First-principles data

At the MACE-MPA-0 (machine-learned potential) level, ordered Hf₀.₅Zr₀.₅Se₂(100) surface (I4̄m2) (thickness t = 5.3 Å) shows a specific surface energy of 0.1 J/m2.
According to r2SCAN, the (001) surface of alpha-Sr2VO4 (I4/mmm) (18.9 Å film) has a specific surface energy of 0.7 J/m2.